1. P42/mnm RuO2(100) on P-4m2 Si3Ge(112) [diamond structure (110)]: r2SCAN+rVV10 with HSE06 band edges (remark: this method failed a lab check: a barrier's change between two metals on one substrate) φ_Bn 0.605 eV, φ_Bp 0.220 eV
2. CaBi2 (Cmcm), (021) slab: r2SCAN+rVV10 workfunction 4.19 eV
3. Pmmn CuTe(001) on R-3m GaGeTe(0001): r2SCAN+rVV10 with HSE06 band edges (remark: this method failed a lab check: a barrier's change between two metals on one substrate) φ_Bn 0.909 eV, φ_Bp -0.105 eV
4. I4/mmm SnF4(001) on C2/m Gd3BiO3(100): r2SCAN+rVV10 work of separation 2.07 J/m², closest atomic contact across the interface 2.12 Å, interface dipole barrier 3.68 eV
5. rhombohedral GeTe(11-20) covered by tetragonal NaMgAs(001): r2SCAN+rVV10 work of separation 0.435 J/m², closest atomic contact across the interface 2.63 Å, interface dipole barrier -1.76 eV
6. Pm-3m KMgF3(110) on I-42d CuInS2(110): r2SCAN+rVV10 with HSE06 band edges VBO (KMgF3 relative to CuInS2) -5.44 eV, CBO (KMgF3 relative to CuInS2) 3.17 eV
7. cubic SrTiO3(110) on top of tetragonal PdS(101), coincidence cell 2: r2SCAN+rVV10 with HSE06 band edges VBO (SrTiO3 relative to PdS) -2.09 eV, CBO (SrTiO3 relative to PdS) 0.364 eV
8. monolayer MoSi2N4 on Ti(0001): r2SCAN+rVV10 unrelaxed work of separation W_sep 1.32 J/m², interlayer spacing at the contact 2.24 Å, WF of the contact 4.68 eV, vacuum level shift on adding the 2D layer -0.990 eV
9. Pnma Sr3GeO(010) on P2/c ScNbO4(010): r2SCAN+rVV10 with HSE06 band edges VBO (Sr3GeO relative to ScNbO4) 4.73 eV, CBO (Sr3GeO relative to ScNbO4) 0.250 eV
10. Pt(111)–CaF2(111) interface: r2SCAN+rVV10 (remark: this method failed a lab check: a work of adhesion's change between two substrates) work of separation 0.510 J/m², min(W_sep, 2γ_metal) 0.507 J/m², angle of contact 139 degrees
11. cubic TiN(100) covered by monoclinic Ni3Sn4(001), coincidence cell 2: r2SCAN+rVV10 work of separation 1.67 J/m², closest atomic contact across the interface 1.93 Å, contact potential difference V_CPD 1.53 eV
12. CaSi/CdS(0001) Schottky junction: r2SCAN with HSE06 band edges (remark: this method failed a lab check: a barrier's change between two contacts on one III–V crystal; this method failed a lab check: a barrier's change between two nitrides or other such compounds on Si or Ge) φ_Bn -0.202 eV, φ_Bp 2.37 eV
13. hexagonal Ti(0001) covered by MAX-phase V2GaC(0001): r2SCAN+rVV10 work of separation 5.11 J/m², closest atomic contact across the interface 2.73 Å, contact potential difference V_CPD 0.163 eV
14. pyrochlore Ca2Nb2O7(110) on top of tetragonal CuGaS2(110): r2SCAN+rVV10 with HSE06 band edges VBO (Ca2Nb2O7 relative to CuGaS2) -1.27 eV, CBO (Ca2Nb2O7 relative to CuGaS2) -0.523 eV
15. TiO2(101) [I4_1/amd] covered by fcc Rh(110), coincidence cell 2: r2SCAN+rVV10 (remark: this method failed a lab check: work of separation) work of separation 1.56 J/m²
16. hexagonal Mg(0001) covered by bcc Li(110): r2SCAN+rVV10 work of separation 1.17 J/m², closest atomic contact across the interface 2.79 Å, contact potential difference V_CPD -0.601 eV
17. hcp Tl(0001) covered by fcc Al(111): r2SCAN+rVV10 work of separation 1.12 J/m², closest atomic contact across the interface 2.91 Å, contact potential difference V_CPD 0.415 eV
18. rhombohedral MgPSe3(0001) covered by hexagonal MoC(10-10), coincidence cell 2: r2SCAN+rVV10 (remark: this method failed a lab check: work of separation) work of separation 0.453 J/m²
19. cubic LaMg(110) covered by hexagonal Zr5Si3(10-10): r2SCAN+rVV10 work of separation 2.47 J/m², closest atomic contact across the interface 2.75 Å, contact potential difference V_CPD 0.166 eV
20. interface of InGaAs (In content 37.5%) with InGaAs (In content 56.25%) on a (001) In0.375Ga0.625As substrate: HSE06 + spin-orbit coupling CBO (In0.5625Ga0.4375As relative to In0.375Ga0.625As) -0.0530 eV, VBO (In0.375Ga0.625As relative to In0.5625Ga0.4375As) -0.0611 eV, calculated bandgap of In0.375Ga0.625As 0.743 eV, calculated bandgap of In0.5625Ga0.4375As 0.629 eV
21. ZrSiO4 (I41/amd): HSE06 calculated electronic band gap 6.45 eV; vs measured: band gap 6.5 eV (body-centred tetragonal, approximate experimental value)
22. CuAu(101)–HfSiO4(101) interface: r2SCAN+rVV10 (remark: this method failed a lab check: a work of adhesion's change between two substrates) work of separation 0.990 J/m², min(W_sep, 2γ_metal) 0.992 J/m², angle of contact 107 degrees
23. A15 V3Si (Pm-3n): r²SCAN (remark: the magnetic order is undecided) net magnetic moment μ 0.19 μB/atom
24. cubic K2PtCl6(100) on top of cubic RbCl(100): r2SCAN+rVV10 with HSE06 band edges VBO (K2PtCl6 relative to RbCl) 0.935 eV, CBO (K2PtCl6 relative to RbCl) -2.43 eV
25. α-V2C(010)/monoclinic ZnV2O6(001) stack: r2SCAN+rVV10 with HSE06 band edges (remark: this method failed a lab check: a barrier's change between two metals on one substrate) φ_Bn 0.496 eV, φ_Bp 3.09 eV
26. orthorhombic Ba2ZnAs2(010) covered by orthorhombic GeS(100): r2SCAN+rVV10 work of separation 0.628 J/m², closest atomic contact across the interface 2.61 Å, interface dipole barrier 1.40 eV
27. rhombohedral RbHoO2(0001) on top of cubic BaSnO3(110): r2SCAN+rVV10 with HSE06 band edges (remark: 4f levels left out) VBO (RbHoO2 relative to BaSnO3) 2.51 eV, CBO (RbHoO2 relative to BaSnO3) 4.99 eV
28. interface of β-AlGaO3 with β-(Al0.25Ga0.75)2O3 on a (001) β-Ga2O3 substrate: a dielectric-dependent hybrid + spin-orbit coupling (remark: this method failed a lab check: barrier for holes) VBO (β-AlGaO3 relative to β-(Al0.25Ga0.75)2O3) -0.159 eV
29. single-layer WS2/In(101): r2SCAN+rVV10 with HSE06 band edges (remark: this method failed a lab check: a barrier's change between two contacts, against spectra) φ_Bn 0.306 eV, φ_Bp 1.76 eV
30. spinel MgSc2S4(100) on top of orthorhombic SrBi2Ta2O9(100): r2SCAN+rVV10 with HSE06 band edges VBO (MgSc2S4 relative to SrBi2Ta2O9) 1.57 eV, CBO (MgSc2S4 relative to SrBi2Ta2O9) 0.446 eV
31. F-43m NbRuSb(110) on Fm-3m SrS(100), fit 2: r2SCAN+rVV10 with HSE06 band edges VBO (NbRuSb relative to SrS) 2.08 eV, CBO (NbRuSb relative to SrS) -0.341 eV
32. Nb(110)–NaTaO3(001) interface: r2SCAN+rVV10 with HSE06 band edges φ_Bn 0.0640 eV